Crystal; Space group; Theory; Result
tetragonal FePdOTe; P4/nmm, tetragonal; r²SCAN; "d(log moment)/d(log volume) 0.02; bulk modulus B 81.5 GPa"
monoclinic Ti₇Br₁₆; P2₁/c, monoclinic; r²SCAN+U+rVV10; electron band mass 33.00 m0
rhombohedral CoPd₅; R32, rhombohedral; r²SCAN; atomic volume 15 Å³ per atom
orthorhombic palladium silicide (Pd₂Si); Pnma, orthorhombic; r²SCAN; "Im ε_inter at ħω = 0.5 eV 28; Im ε_inter at ħω = 0.75 eV 20; Im ε_inter at ħω = 1 eV 20; Im ε_inter at ħω = 1.25 eV 23; Im ε_inter at ħω = 1.5 eV 23; Im ε_inter at ħω = 2 eV 23"